Computed values

rhombohedral Al₄B₃Sb₃As₄ (#160) was studied in r2SCAN, where its ρ equals 4.492 g/cc, its mean NN distance equals 2.282 Å, its unit-cell parameter a equals 3.889 Å, its lattice parameter c equals 68.19 Å and its average Sb-site bond length (4 nearest neighbors) equals 2.486 Å.
trigonal ordered WS₀.₅Se₁.₅ (#156) was studied in rev-vdW-DF2, where its volume equals 20 A^3/atom.
Ba2GaNbO6 (P4/mmm) (-2.4% uniaxial strain along [100]) was studied in PBEsol (remark: doubtful), where its direction-averaged hole mass m_h (harmonic mean) equals 1.417 m_0.
cubic RbYbBr₃ (#221) was studied in PBEsol, where its volume equals 34 A^3/atom.
Within LDA, triclinic C₃₀H₃₂N₂O₂ (#2) (at p = 2 GPa) is found to have a theoretical band-gap energy of 0.6 eV.
Within SCAN+rVV10, 1T-vanadium disulfide (at p = 4.5 GPa) is found to have a DOS near E_F (about ±0.2 eV) of 0.668 states/eV per atom and a mean magnitude of the group velocity on the Fermi surface of 3.470 10⁵ m/s.
Within PET-OMat-S (machine-learned potential), Co3Pd (Pmmn) is found to have a ΔH_f of 0.0 eV/atom.
Within r2SCAN, Fe5Pt2 (C2/m) is found to have a total magnetic moment per atom of 2.2 μB per atom.
Xe (Im-3m) (at 4.5 GPa) was studied in HSE06+D3, where its volume equals 43 A^3/atom.
triclinic BiTe₂I₄ (#2) was studied in r²SCAN+D3(BJ), where its volume equals 43 A^3/atom.
Zr2PdSi2 (Immm) (at 6 GPa) was studied in r2SCAN, where its unit-cell parameter a equals 3.768 Å, its length of lattice vector b equals 5.344 Å, its lattice parameter c equals 8.151 Å, its ρ equals 6.981 g/cc, its mean NN distance equals 2.527 Å and its d_min(Pd–first shell) equals 2.410 Å.
Within MACE-MPA-0+D3(BJ) (machine-learned potential), triclinic C₁₀H₈N₂S (#2) (at p = 1.5 GPa) (remark: doubtful: it relaxed to a cell whose proportions differ from the given one's by over 8%; without LO-TO splitting) is found to have a highest phonon wavenumber at q = 0 (without LO–TO splitting) of 3203 1/cm.
Within PBEsol, Sc2Se2Te (Immm) (+0.5% biaxial strain in the (001) plane) is found to have a direction-averaged hole mass m_h (harmonic mean) of 0.217 m_0, a strain energy of 0.491 meV per atom and a mean in-plane stress (negative in compression) of 0.605 GPa.
Ga5InN6 (P2/m) (on the lattice of Sc5InN6) was studied in r2SCAN, where its mean NN distance equals 2.086 Å and its average Ga-site bond length (6 nearest neighbors) equals 2.264 Å.
hexagonal MnNiSn (#194) was studied in LDA, where its volume equals 14 A^3/atom.
cubic Ba₂ScRuO₆ (#225) was studied in HSE06 (remark: not the ground state), where its ΔH_f equals -2.6 eV/atom.